crystal  symmetry  method  E_form [eV per atom]
hexagonal NaMo3Se3  P63/m  r²SCAN+rVV10  -0.74